Computed values

We ran r2SCAN+rVV10 on the SiHCl<sub>3</sub> adsorption complex on clean Ta(110) (0.81 intact molecules per nm²) (remark: at best metastable, as a reacted form is lower in r2SCAN+rVV10) and found that its shortest Cl_ads–Ta_surf bond distance is 2.95 angstrom, its largest change in d(Si–Cl) from the free to the adsorbed molecule is 0.014 angstrom and its largest change in d(Si–H) from the free to the adsorbed molecule is 0.001 angstrom.